| compound | case | functional | r(Al-Cl) [angstrom] | Al(center)–O(ligand) distance [angstrom] | minimum bond angle θ(Cl–Al–O) [degrees] | widest Cl–Al–O angle [degrees] | θ_O-Al-O [degrees] |
|---|---|---|---|---|---|---|---|
| gaseous AlCl(OH)2⁻ | doublet, anion of: chlorodihydroxoaluminium | ωB97X-D3(BJ) | 2.246 | 1.769 | 105 | 112 | 108 |